First-principles data

compound  symmetry  case  theory  remark  result
Y$_{4}$SiAs$_{2}$Se  I$\bar{4}$m2  substitutional Sb impurity at the As site (Sb$_{\mathrm{As}}$) (site 2 of 2), 1 out of 8  HSE06  -  substitution energy 1.15 eV
NiCu$_{2}$Al  I$\bar{4}$m2  (100)-oriented surface, t$_{film}$ = 5.4 Å  HSE06  doubtful  mean density of states in a window of roughly ±0.2 eV centred on E$_{F}$ 0.333 states/eV per atom
K2MgC2O6  R-3m  neutral O vacancy, 44-atom cell, from the pure elements  MACE-MPA-0 (machine-learned potential)  -  formation energy E$_{f}$ 5.15 eV
ordered YCdAl$_{0.75}$Ga$_{0.25}$  Imm2  -  r²SCAN  -  atomic volume 22.7 Å^3/atom